HSE06 run on Ca2Al2Sn2O9 (Pbcn) finished: high-frequency relative permittivity = 3.25, n = 1.80, refractive index anisotropy (Δn) = 0.054, sub-gap reflectivity R = 0.082, electronic contribution to the polarizability = 18.9 Å³ per formula unit
r2SCAN run on NaCaVO4 (Cmcm, #63) (remark: has imaginary modes) finished: high-frequency relative permittivity = 3.09, n = 1.76, refractive index anisotropy (Δn) = 0.102, sub-gap reflectivity R = 0.075, electronic contribution to the polarizability = 9.50 Å³ per formula unit, highest polar LO phonon frequency = 949 cm^-1
r2SCAN run on CuMg2GaS4 (I-42m, #121) finished: high-frequency relative permittivity = 5.21, ε_ionic = 2.41, n = 2.28, refractive index anisotropy (Δn) = 0.103, sub-gap reflectivity R = 0.153, electronic contribution to the polarizability = 23.0 Å³ per formula unit
r2SCAN and r2SCAN+rVV10 run on Tl5Se2Br (I4/mcm, #140) finished: high-frequency relative permittivity = 11.4, ε_ionic = 26.2, n = 3.38, refractive index anisotropy (Δn) = 0.057, sub-gap reflectivity R = 0.295, electronic contribution to the polarizability = 44.5 Å³ per formula unit
HSE06 run on MnMo2S4 (C2/m, #12) finished: high-frequency relative permittivity = 12.5, n = 3.54, refractive index anisotropy (Δn) = 1.106, sub-gap reflectivity R = 0.313, electronic contribution to the polarizability = 22.7 Å³ per formula unit
HSE06 run on NaCaAlF6 (P321) finished: high-frequency relative permittivity = 1.87, n = 1.37, refractive index anisotropy (Δn) = 0.002, sub-gap reflectivity R = 0.024, electronic contribution to the polarizability = 6.22 Å³ per formula unit
r2SCAN and HSE06 run on La3FeInS7 (P6_3, #173) finished: high-frequency relative permittivity = 6.29, ε_ionic = 11.3, n = 2.51, refractive index anisotropy (Δn) = 0.028, sub-gap reflectivity R = 0.185, electronic contribution to the polarizability = 43.3 Å³ per formula unit
r2SCAN and r2SCAN+rVV10 run on InAlTe3 (Cc, #9) finished: high-frequency relative permittivity = 8.24, ε_ionic = 3.34, n = 2.87, refractive index anisotropy (Δn) = 0.145, sub-gap reflectivity R = 0.234, electronic contribution to the polarizability = 28.6 Å³ per formula unit
HSE06 run on SrCaCr2O8 (I-4m2, #119) finished: high-frequency relative permittivity = 3.15, n = 1.78, refractive index anisotropy (Δn) = 0.103, sub-gap reflectivity R = 0.078, electronic contribution to the polarizability = 17.4 Å³ per formula unit
r2SCAN run on Ca5Ge2N6 (C2/c, #15) finished: high-frequency relative permittivity = 5.12, ε_ionic = 15.5, n = 2.26, refractive index anisotropy (Δn) = 0.030, sub-gap reflectivity R = 0.150, electronic contribution to the polarizability = 27.0 Å³ per formula unit
r2SCAN run on SrHfF6 (Cmme, #67) (remark: has imaginary modes) finished: high-frequency relative permittivity = 2.35, ε_ionic = 7.76, n = 1.53, refractive index anisotropy (Δn) = 0.011, sub-gap reflectivity R = 0.044, electronic contribution to the polarizability = 8.09 Å³ per formula unit
HSE06 run on Na3SiO3(OH)·H2O (P21/c) finished: high-frequency relative permittivity = 2.27, n = 1.51, refractive index anisotropy (Δn) = 0.037, sub-gap reflectivity R = 0.041, electronic contribution to the polarizability = 8.83 Å³ per formula unit
HSE06 run on MgZnTe2 (Pmn2_1, #31) finished: high-frequency relative permittivity = 6.06, n = 2.46, refractive index anisotropy (Δn) = 0.025, sub-gap reflectivity R = 0.178, electronic contribution to the polarizability = 18.4 Å³ per formula unit
HSE06 run on Mn2VO5 (C2/c, #15) finished: high-frequency relative permittivity = 5.24, n = 2.29, refractive index anisotropy (Δn) = 0.232, sub-gap reflectivity R = 0.154, electronic contribution to the polarizability = 13.8 Å³ per formula unit
HSE06 run on K2CdAu4S4 (Ibam, #72) finished: high-frequency relative permittivity = 5.03, n = 2.24, refractive index anisotropy (Δn) = 0.261, sub-gap reflectivity R = 0.147, electronic contribution to the polarizability = 37.7 Å³ per formula unit
r2SCAN run on Cu2ZrSn2S5 (C2/m, #12) (remark: has imaginary modes) finished: high-frequency relative permittivity = 13.1, n = 3.62, refractive index anisotropy (Δn) = 0.631, sub-gap reflectivity R = 0.321, electronic contribution to the polarizability = 39.4 Å³ per formula unit, highest polar LO phonon frequency = 321 cm^-1
HSE06 run on BaCaCrF7 (P2/c) finished: high-frequency relative permittivity = 2.31, n = 1.52, refractive index anisotropy (Δn) = 0.021, sub-gap reflectivity R = 0.043, electronic contribution to the polarizability = 10.1 Å³ per formula unit
r2SCAN run on BiGaO3 (Cm) finished: high-frequency relative permittivity = 5.07, ε_ionic = 30.7, n = 2.25, refractive index anisotropy (Δn) = 0.213, sub-gap reflectivity R = 0.148, electronic contribution to the polarizability = 8.96 Å³ per formula unit
r2SCAN run on Rb2Ni3S4 (Fmmm, #69) finished: high-frequency relative permittivity = 6.18, ε_ionic = 2.62, n = 2.49, refractive index anisotropy (Δn) = 0.661, sub-gap reflectivity R = 0.182, electronic contribution to the polarizability = 30.4 Å³ per formula unit
r2SCAN and r2SCAN+rVV10 run on AsOF3 (P1, #1) finished: high-frequency relative permittivity = 2.31, ε_ionic = 2.17, n = 1.52, refractive index anisotropy (Δn) = 0.141, sub-gap reflectivity R = 0.043, electronic contribution to the polarizability = 4.61 Å³ per formula unit
r2SCAN run on Na2Si2O5 (P2_1/c, #14) finished: high-frequency relative permittivity = 2.30, ε_ionic = 2.68, n = 1.52, refractive index anisotropy (Δn) = 0.013, sub-gap reflectivity R = 0.042, electronic contribution to the polarizability = 8.43 Å³ per formula unit [experimental value: refractive index 1.515 (monoclinic, at 589 nm, greatest principal value)]
HSE06 run on In2TiF6 (P-3m1) finished: high-frequency relative permittivity = 3.49, n = 1.87, refractive index anisotropy (Δn) = 0.091, sub-gap reflectivity R = 0.092, electronic contribution to the polarizability = 15.7 Å³ per formula unit
r2SCAN and r2SCAN+rVV10 run on C14H8Ag2N8 (P-1, #2) finished: high-frequency relative permittivity = 3.47, ε_ionic = 1.86, n = 1.86, refractive index anisotropy (Δn) = 0.601, sub-gap reflectivity R = 0.091, electronic contribution to the polarizability = 37.3 Å³ per formula unit
HSE06 run on Ga4GeS7 (Pc, #7) finished: high-frequency relative permittivity = 5.26, n = 2.29, refractive index anisotropy (Δn) = 0.144, sub-gap reflectivity R = 0.154, electronic contribution to the polarizability = 38.9 Å³ per formula unit